DFT results

Crystal & Space group & Case & Functional & Result \\
\hline
WReCl₇ & C2/m & - & r²SCAN+U+rVV10 & theoretical band gap 1.6 eV \\
RbAuS & Cmcm & - & rev-vdW-DF2 & magnetic moment per atom 0.0 μB/atom \\
Na₂Mn₃Cl₈ & R-3m & gap: HSE06, wavelength: 589, thickness: 500 & r²SCAN+U+rVV10 & theoretical Kane energy at the minimum direct band gap 0.00 eV \\
BaAgAs & P6₃/mmc & - & r²SCAN+rVV10 & density ρ 6.49 g/cm3; signed distance to the hull of all other phases (positive above) -79 meV per atom; cohesive energy 3.77 eV/atom \\
Cs6AuSbTe & P-6 & - & DFT-HSE06 & theoretical band gap 1.0 eV \\
GdReO₄I₂ & I-4m2 & - & r²SCAN+rVV10 & maximum magnetic moment on an individual atom 6.92 μB; magnetization 0.00 T; energetic preference for ferromagnetism over the lowest-lying alternative ordering -1 meV per magnetic atom \\
Sc2CI2 & R-3m & - & r²SCAN+rVV10 & ΔEf -1.1 eV/atom \\
BaGaGeH & P3m1 & - & DFT-PBE & average volume per atom 22 Å³/atom \\